{"compound": "Cs3F2Cl", "space_group": "P-3m1, #164", "method": "HSE06", "theoretical Eg^dir [eV]": 6.281}
{"compound": "In2AlN3", "space_group": "P3m1, #156", "method": "PBEsol+D3(BJ)", "theoretical Eg^dir [eV]": 0.346}